Calculated properties

Calculations on Co substituting for Ru at the coincidence interface of RuAl(110) with N-terminated TiN(111) (Γ = 1/1.64 atoms/nm², 13:21 interface supercell, twisted by 11.3°, TiN lattice strained 1.7% and -1.2%) with r2SCAN (remark: not checked against measurements; an idealized interface, with no sites tried inside the TiN; may not be fully relaxed; the host has moments that may be an artifact) yield a fracture-surface segregation energy of a substitutional solute relative to bulk RuAl, solute on the RuAl side (negative if bound) of -0.22 eV.
Calculations on W on the Al site at the coincidence interface between RuAl(110) and O-terminated α-quartz SiO2(0001) (Γ = 1/1.26 atoms/nm², 10:6 interface supercell, twisted by 0°, SiO2 lattice strained 1.1% and -1%) with r2SCAN (remark: not checked against measurements; an idealized interface, with no sites tried inside the SiO2; the partner has distorted; may not be fully relaxed; the host has moments that may be an artifact; the interface was relaxed in a higher electronic state; the conductor would break within itself first; the fracture surfaces are metastable; the bare oxygen-rich face may have a lower form) yield a fracture-surface segregation energy of a substitutional solute relative to bulk RuAl, solute on the RuAl side (negative if bound) of 0.70 eV.